Simulation summary

lanthanum nickel carbide (space group Cc) by r2SCAN -> incompressibility 142 GPa
Zr4Rh3Ir (space group I4/mmm) by r2SCAN -> incompressibility 171 GPa
HfTe4 (space group P4/mcc) by r²SCAN+rVV10 -> incompressibility 32 GPa
Nb2S3Te (space group Pm) by r²SCAN+rVV10 -> incompressibility 42 GPa
Ca2Ga3Rh2Sn (space group Cm) by r2SCAN -> incompressibility 66 GPa
Ba6Bi2SbP (space group P21/c) by r²SCAN+rVV10 -> incompressibility 26 GPa
Fe5Pd (space group Cmmm) by r2SCAN -> incompressibility 176 GPa
double perovskite Ba2NiMoO6 (space group Fm-3m) by r²SCAN+U -> incompressibility 144 GPa
Y3Ru2Zn4 (space group C2/m) by r2SCAN -> incompressibility 88 GPa
Ba2CaP2 (space group P2_1/c) by r²SCAN+rVV10 -> incompressibility 36 GPa
C14H18Ag2I4N2 (space group P-1) by r²SCAN+rVV10 -> incompressibility 13 GPa
CaS2Sn (space group P2_1/m) by r²SCAN+rVV10 -> incompressibility 48 GPa
Bi3Mg2Sr2 (space group C2/m) by r²SCAN+rVV10 -> incompressibility 36 GPa
Ca2Ge2O10TiZr (space group P-1) by r2SCAN -> incompressibility 118 GPa
CaGa3Pd4Sr2 (space group P-4m2) by r2SCAN -> incompressibility 70 GPa
EuPo (space group Fm-3m) by r²SCAN+rVV10 -> incompressibility 34 GPa